- Al4CdAs4S (space group R3m), biaxially strained by +1% in the (10-10) plane, cell otherwise fixed: PBEsol mean nearest-neighbor separation 2.441 Å, min. Cd–1NN distance 2.568 Å, longest Cd bond length in the first coordination shell 2.588 Å
- Bi2Sr2O7 (space group Imma), biaxially strained by +1% in the (010) plane, cell otherwise fixed: HSE06 mean nearest-neighbor separation 2.151 Å, min. Sr–1NN distance 2.423 Å, longest Sr bond length in the first coordination shell 2.956 Å
- NbAlO4 (space group F-43m), fixed AlVO4 cell: HSE06 mean nearest-neighbor separation 1.680 Å, mean bond length between the Nb site and its 4 nearest neighbours 1.772 Å
- NbC (space group Cmcm), fixed NbB cell: r2SCAN mean nearest-neighbor separation 2.076 Å, mean bond length between the C site and its 2 nearest neighbours 2.182 Å
- ScSr2O3H (space group I4mm), fixed Sr2AlO3H cell: r2SCAN mean nearest-neighbor separation 2.126 Å, mean bond length between the Sc site and its 5 nearest neighbours 1.937 Å
- AgNCO (space group P2_1/m), uniaxially strained by -4.5% along [100], zero transverse strain: r2SCAN+D3(BJ) mean nearest-neighbor separation 1.423 Å, min. Ag–1NN distance 2.119 Å, longest Ag bond length in the first coordination shell 2.119 Å
- Zr3TiO8 (space group P-43m), +1.6% biaxial strain in the (001) plane, other dimensions held: r2SCAN mean nearest-neighbor separation 2.007 Å, min. O–1NN distance 1.864 Å, longest O bond length in the first coordination shell 2.133 Å
- HgPbS2 (space group P2_1/m), fixed PbSnS2 cell: r2SCAN+rVV10 mean nearest-neighbor separation 2.665 Å, mean bond length between the Hg site and its 3 nearest neighbours 2.600 Å